tetragonal ruthenium sesquisilicide; r²SCAN; ab-plane effective electron mass: 1.1 m_e; electron effective mass along c: 3.5 m_e [experimental value: Ru2Si3 (orthorhombic, Pbcn): electron mass 3.9 m_e (derived from temperature dependence of transport, Hall mobility and Seebeck)]